First-principles data

compound & case & method & remark & change in adsorbate binding energy from the clean surface (positive = weakened, negative = strengthened) [eV] \\
\hline
NH2/Rh(111) with 1.3 acac nm⁻² preadsorbed & 1.57 nm² cell, acac: acetylacetonate & rev-vdW-DF2 & this method missed its lab check on clean surfaces; the clean surface's cell may differ in width & -0.02 \\